Task: estimate the r2SCAN meta-GGA result for Cd₄HgMg₄S₉(112̄0) surface [P3m1].
Answer: E_vac − E_VBM 6.00 eV

Task: estimate the r2SCAN+rVV10 result for TiZrTe₄ [P2/m].
Answer: atomic volume 29.1 Å³/atom

Q: What does r2SCAN meta-GGA give for CoFe₂ [P3̄m1]?
A: The atomic volume is 11.4 Å³/atom.

Task: estimate the r2SCAN meta-GGA result for Ga₂SiO₅(0 1 0) surface [P1̄].
Answer: surface formation energy 0.87 J/m²

Task: estimate the r2SCAN's bands fitted to HSE06's (with spin-orbit coupling) result for ScYTe₂SeS [P1] (temperature: 600, bands: hse06, carriers: holes, doping: 19).
Answer: input bandgap (HSE06+SOC) 0.67 eV

Q: What does r2SCAN meta-GGA give for Al₃Be₁₇Co₄ [P4̄3m]?
A: The magnetic moment per atom is 0.00 μB/atom.

Q: What does r2SCAN+rVV10 give for Ga₂NiCa [Cmcm]?
A: The magnetic moment per atom is 0.00 μB/atom.

Q: What does r2SCAN meta-GGA give for iron(II) fluoride [Pa3̄]?
A: The shear modulus G is 43 GPa and the Young's modulus is 114 GPa.

Q: What does r2SCAN+rVV10 give for Bi₃SnNa₂ [Pmn2₁]?
A: The atomic volume is 30.3 Å³/atom.

Q: What does HSE06 hybrid DFT give for boron monosulfide [C2/m]?
A: The theoretical smallest direct gap is 3.42 eV.

Task: estimate the r2SCAN+U result for LaNiO2(O2) [P-1].
Answer: shear modulus G 45 GPa and Young's modulus 119 GPa

Task: estimate the r2SCAN+rVV10 result for Cu₃K₂Se₃(1 3 2) surface [Cmcm].
Answer: electron work function 3.77 eV

Q: What does HSE06 hybrid DFT give for GaCdCuCs₂S₄ [Ima2]?
A: The theoretical smallest direct gap is 2.97 eV.

Q: What does HSE06 hybrid DFT give for Sc₂MgO₄ [Fd3̄m] (temperature: 300)?
A: The lattice thermal conductivity (LTC) along the highest-LTC direction, HSE06-BTE, 300 K is 23.15 W/(m·K), the κ_L,avg (300 K, isotopically pure, BTE, HSE06) is 23.38 W/(m·K), the fraction of the scattering of heat-carrying phonons arising from four-phonon (4ph) processes in an HSE06 Boltzmann transport calculation at room temperature is 3.1 %, the HSE06 BTE mean free path Λ_50 at 50% thermal conductivity accumulation at room temperature is 113.2 nm, the κ_lat (a axis, 300 K, HSE06 BTE) is 23.15 W/(m·K) and the lattice thermal conductivity along the b axis at room temperature from the Boltzmann transport equation with HSE06 is 23.15 W/(m·K).

Task: estimate the r2SCAN+U, with independent particles result for NbTiO₂ [R3̄m].
Answer: 365 nm k value of the film 2.21 and refractive index n of the film at 365 nm 1.78

Q: What does r2SCAN meta-GGA give for Al₅Co₆Ge [Cmmm]?
A: The E_form is -0.46 eV atom⁻¹.